Calculated properties

r2SCAN+rVV10 predicts that NaLiBi2Se4 [P2/m] has a calculated density of 6.29 g cm⁻³, an energy above the lowest-energy combination of other phases of 8 meV atom⁻¹ and a cohesive energy of 3.17 eV atom⁻¹.